Compound & Symmetry & Functional & Result \\
\hline
Ca$_{2}$PtZn intermetallic & Amm2 & DFT (r2SCAN) & imaginary dielectric function ε$_{2}$ (interband only) at 3 eV 6.8; imaginary dielectric function ε$_{2}$ (interband only) at 5 eV 4.1 \\
barium silver gallium selenide (BaAg$_{2}$GaSe$_{4}$) & I222 & r2SCAN+rVV10 & imaginary dielectric function ε$_{2}$ (interband only) at 3 eV 3.9; imaginary dielectric function ε$_{2}$ (interband only) at 5 eV 6.7 \\
lanthanum silver carbide (La$_{2}$AgC$_{2}$) & C2/c & DFT (r2SCAN) & imaginary dielectric function ε$_{2}$ (interband only) at 0.5 eV 25; imaginary dielectric function ε$_{2}$ (interband only) at 0.75 eV 25; imaginary dielectric function ε$_{2}$ (interband only) at 1 eV 24; imaginary dielectric function ε$_{2}$ (interband only) at 1.25 eV 16; imaginary dielectric function ε$_{2}$ (interband only) at 1.5 eV 16; imaginary dielectric function ε$_{2}$ (interband only) at 2 eV 13 \\
BaLaMn2O6 & P4/mmm & r2SCAN+U & imaginary dielectric function ε$_{2}$ (interband only) at 0.5 eV 2.9; imaginary dielectric function ε$_{2}$ (interband only) at 0.75 eV 2.9; imaginary dielectric function ε$_{2}$ (interband only) at 1 eV 3.0; imaginary dielectric function ε$_{2}$ (interband only) at 1.25 eV 2.9; imaginary dielectric function ε$_{2}$ (interband only) at 1.5 eV 3.1; imaginary dielectric function ε$_{2}$ (interband only) at 2 eV 3.4 \\